DFT results

Crystal  Case  Method  Remark  Result
thermal-mode ALD Mo on Mo(110) (precursor: Mo(C6H6)(CO)3, co-reactant: (CH3)2NNH2)  doses: 10 Pa for 2 s then 100 Pa for 10 s, with 5 s purges  a mean-field microkinetic model on optB88-vdW//rev-vdW-DF2 (worse than guessing on published processes)  this model missed its lab check; the model has no sink for the precursor's carbon, so any that stays limits growth; no growth of Mo, with solid C favoured; that may be false, as this functional puts deposition too far uphill  net growth per cycle (GPC) of Mo at 200 °C 0.00 atoms/nm²
thermal ALD of Mo3Si on Si-terminated Mo3Si(110) from MoOCl4, then SiH3N(CH3)2  doses: 10 Pa for 2 s then 100 Pa for 10 s, with 5 s purges  a mean-field microkinetic model on optB88-vdW//rev-vdW-DF2 (worse than guessing on published processes)  this model missed its lab check; some by-products' volatility is assumed; saturation is unsure, as dense layers rebuild the surface; no growth of Mo3Si, with solid C favoured; that may be false, as this functional puts deposition too far uphill; the amount may depend on the film's assumed reach  net growth per cycle (GPC) of Mo at 200 °C 0.00 atoms/nm²; net growth per cycle (GPC) of Si at 200 °C 0.00 atoms/nm²
thermal ALD of MoSi2 on Si-terminated tetragonal MoSi2(112) from MoF5, then SiH3Cl  doses: 10 Pa for 2 s then 100 Pa for 10 s, with 5 s purges  a mean-field microkinetic model on r²SCAN+rVV10//rev-vdW-DF2 (worse than guessing on published processes)  this model missed its lab check; growth from the precursor alone may be false; saturation is unsure, as dense layers rebuild the surface; no growth of MoSi2; that may be false, as this functional puts deposition too far uphill; not yet steady  net growth per cycle (GPC) of Mo at 100 °C 0.060 atoms/nm²; net growth per cycle (GPC) of Si at 100 °C 0.00 atoms/nm²